Computed values

Compound, System, Functional, Remark, ¹⁷O quadrupole coupling constant (C_Q) [MHz], Asymmetry parameter of the nuclear quadrupole interaction
amorphous In-Zn-O with In:Zn = 1:3, "O atom (neighbours Zn at 1.92 Å (which has 4 O), Zn at 1.95 Å (3 O), Zn at 1.98 Å (4 O), Zn at 2.05 Å (4 O); 2.71 Å from the defect) at an O vacancy (charge 0; the missing O was bonded to 1 In and 3 Zn; nearest metals Zn at 1.5 Å, Zn at 1.5 Å, In at 2.1 Å, Zn at 2.5 Å and Zn at 3.0 Å)", DFT (r2SCAN), such values missed their lab check; a learned potential made the glass; it may ionize in a larger cell, 3.12, 0.16